DFT results

Within PBEsol, LiCoF₄ [P2₁/c, monoclinic] (under uniaxial strain of +2% in the [100] direction) (remark: not the ground state) is found to have a net moment of 0.7 μB per atom.

Within PBE, rock salt MnO (remark: not the ground state) is found to have a net moment of 2.4 μB per atom.

Within PBE, Mn2SnMoO7 [Cm] is found to have a net moment of 0.9 μB per atom.

Within PBEsol, CrMnNi₂As₂ [P6̄2m, hexagonal] is found to have a net moment of 1.0 μB per atom.